SrHOI (P63mc, hexagonal), (11-20) face, thickness t = 10.5 Å by hybrid DFT (HSE06) → surface energy 0.25 J/m2